We ran PBEsol on r²SCAN+rVV10 geometries on (Zn, Nb) co-doped BaTiO3 perovskite (1 Zn and 2 Nb on Ti sites per 8 f.u.) (lowest-energy configuration found, zero stress, space group Cm, pseudocubic axes with a ≤ b ≤ c) (remark: this method missed its lab check) and found that its high-frequency dielectric constant along a is 5.70, its ε^∞_bb is 5.61 and its optical-frequency dielectric constant for E ∥ c is 5.61.
We ran PBEsol on r²SCAN+rVV10 geometries on anatase TiO2 with 2 Y for Ti and 1 O vacancy in 24 formula units (lowest arrangement found, stress-free, space group Pm, the ideal anatase cell's axes a ≤ b) (remark: this method missed its lab check) and found that its high-frequency dielectric constant along a is 6.17, its ε^∞_bb is 6.39 and its optical-frequency dielectric constant for E ∥ c is 5.83.
When perovskite BaTiO3 with 1 Ga for Ti and 1 interstitial H in 8 formula units (lowest arrangement found, stress-free, space group P1, pseudocubic axes a ≤ b ≤ c) is calculated with DFT-LDA (remark: the same calculation in PBEsol on the r2SCAN+rVV10 structure missed its lab check), the high-frequency dielectric constant along a is 6.09, the ε^∞_bb is 5.94 and the optical-frequency dielectric constant for E ∥ c is 5.76.
We ran DFT (PBEsol) on perovskite BaZrO3 with 2 substitutional In_Zr and 1 V_O in 8 formula units (most stable configuration found, relaxed to zero stress, Pmm2, apc ≤ bpc ≤ cpc) (remark: the same calculation in PBEsol on the r2SCAN+rVV10 structure missed its lab check) and found that its high-frequency dielectric constant along a is 4.89, its ε^∞_bb is 4.72 and its optical-frequency dielectric constant for E ∥ c is 4.95.
When the 8-formula-unit BaZrO3 perovskite supercell with 1 Mg substituted for Ba (stress-free, space group Amm2, pseudocubic axes a ≤ b ≤ c) is calculated with DFT-LDA (remark: the same calculation in PBEsol on the r2SCAN+rVV10 structure missed its lab check), the high-frequency dielectric constant along a is 4.83, the ε^∞_bb is 4.82 and the optical-frequency dielectric constant for E ∥ c is 4.82.
When perovskite CaTiO3 with 1 Sr for Ca and 1 Zr for Ti in 8 formula units (one quasi-random cell, stress-free, space group P1, pseudocubic axes a ≤ b ≤ c) is calculated with PBEsol on r²SCAN+rVV10 geometries (remark: this method missed its lab check), the high-frequency dielectric constant along a is 5.95, the ε^∞_bb is 5.90 and the optical-frequency dielectric constant for E ∥ c is 5.87.
When a rutile-type TiO2–GeO2 superlattice with (101) interfaces (3 + 1 cation layers per period, relaxed at zero stress, P21/c, referred to the ideal rutile unit cell axes) is calculated with PBEsol on r²SCAN+rVV10 geometries (remark: this method missed its lab check), the high-frequency dielectric constant along a is 6.40, the ε^∞_bb is 6.50 and the optical-frequency dielectric constant for E ∥ c is 7.50.
When the 8-formula-unit BaZrO3 perovskite supercell with 4 Sn substituted for Zr (one stress-free SQS supercell, P42/mmc symmetry, apc ≤ bpc ≤ cpc) is calculated with PBEsol on r²SCAN+rVV10 geometries (remark: this method missed its lab check), the high-frequency dielectric constant along a is 4.77, the ε^∞_bb is 4.77 and the optical-frequency dielectric constant for E ∥ c is 4.78.
When perovskite BaZrO3 with 2 substitutional Na_Ba and 1 V_O in 8 formula units (most stable configuration found, relaxed to zero stress, Pmm2, apc ≤ bpc ≤ cpc) is calculated with PBEsol on r²SCAN+rVV10 geometries (remark: this method missed its lab check), the high-frequency dielectric constant along a is 4.70, the ε^∞_bb is 4.75 and the optical-frequency dielectric constant for E ∥ c is 4.62.
When anatase TiO2 with 3 B for Ti and 1 interstitial B in 16 formula units (lowest arrangement found, stress-free, space group P1, the ideal anatase cell's axes a ≤ b) is calculated with PBEsol on r²SCAN+rVV10 geometries (remark: this method missed its lab check), the high-frequency dielectric constant along a is 5.73, the ε^∞_bb is 5.39 and the optical-frequency dielectric constant for E ∥ c is 5.55.